bare Pt(111), Cl atom (bonded to 3 Pt of the surface; one of 2 alike) of the adsorbed product of the step MoO2Cl* → MoO2* + Cl* (earlier: MoO2Cl2 dissociates at its bond to Cl), coverage 0.94 per nm² | r2SCAN+rVV10 (remark: the program warned about the relaxation's electronic state; the product may have lower forms) | shortest bond length Cl-Pt (to the surface) 2.45 Å | longest bond length Cl-Pt (to the surface) 2.49 Å | height above the adsorbate-free surface's top heavy atom 1.8 Å